{"compound": "gaseous ZrF4", "system": "name: zirconium tetrafluoride", "method": "ωB97M-V without VV10//ωB97X-D3(BJ)", "remark": "not checked against measurements", "rotationally averaged electronic polarisability in the static limit [Å³]": 5.20}
{"compound": "monoclinic zirconia", "space_group": "P2_1/c", "system": "H–N defect pair (H_i–N_O), most stable geometry for each charge state", "method": "HSE06", "remark": "not checked against measurements", "relaxation volume in charge state 0 [Å³]": 1.3, "dE_f/dε for biaxial strain in the (001) plane, tension positive, q = 0 [meV/%]": -90, "strain coefficient of the formation energy for uniaxial stress along [100], tension positive, charge state q = 0 [meV/%]": -7}
{"compound": "reaction RuOCl2(g) + e⁻ → RuOCl⁻(g) + Cl(g)", "method": "ωB97M-V//ωB97X-D3(BJ)", "remark": "not checked against measurements; a ground state's spin is unsure", "thermochemical threshold E_th(0 K) [eV]": 0.97}
{"compound": "palladium silicide (Pd2Si)", "space_group": "P-62m", "system": "H in an interstitial position (H_i), a further low-energy site, H surrounded by 3 Pd and 1 Si, offset 1.66 Å from the closest undisplaced Pd position", "method": "RPBE on rescaled r²SCAN geometries", "remark": "not checked against measurements", "energy above the r2SCAN ground-state configuration (H coordinated by 4 Pd, ZPE not included) [eV]": 0.04}
{"compound": "amorphous InZnO_x (In/Zn = 5/1)", "system": "In atom (bonded to 6 O; 3.26 Å from the defect) at interstitial H (charge -1; as H on metal; nearest metals In at 2.0 Å, In at 2.0 Å, In at 2.7 Å, In at 3.1 Å and In at 3.2 Å)", "method": "LAK on r²SCAN geometries", "remark": "such values missed their lab check, which had only other elements; a learned potential made the glass; usually not the lowest form at this charge; includes a lasting rearrangement of the glass", "¹¹⁵In C_Q [MHz]": -175}
{"compound": "MoO2Cl2 adsorbate on non-crystalline HfO2 with an areal density of 6.7 OH groups per nm²", "system": "molecular adsorption, coverage 0.84 nm⁻²", "method": "rev-vdW-DF2//r²SCAN+rVV10", "remark": "not checked against measurements; one small patch, and a learned potential made the glass", "adsorbate binding energy E_b (more negative = stronger binding) [eV]": -1.51}
{"compound": "reaction Ti(N(CH3)2)4* → Ti(CH3NCH2)(N(CH3)2)3* + H* on Si-terminated C54-TiSi2(111)", "method": "harmonic transition-state theory on optB88-vdW//rev-vdW-DF2", "remark": "the same calculation in rev-vdW-DF2 missed its lab check on barriers; the barrier may be too low, as DFT didn't follow the whole path", "200 °C forward rate constant, log10(k/s⁻¹)": 0.3, "300 °C forward rate constant, log10(k/s⁻¹)": 2.4, "400 °C forward rate constant, log10(k/s⁻¹)": 3.8, "common logarithm of the rate constant of the back reaction in s⁻¹ per site, at 300 °C and unit coverages": 4.2, "reactive sticking coefficient at 300 °C (log10)": -3.9}
{"compound": "bare Ru(0001)", "system": "ordered monolayer of the phosphonic acid C11H25O3P (R-PO(OH)2 → RPO3H* + ½ H2, R = undecyl), 3.17 molecules per nm², 1 per cell", "method": "BEEF-vdW on rev-vdW-DF2 geometries", "remark": "not checked against measurements", "ΔE_rxn per molecule (vs uncoated surface + gas, negative if favourable) [eV]": -2.05, "work function of the bare surface [eV]": 5.23}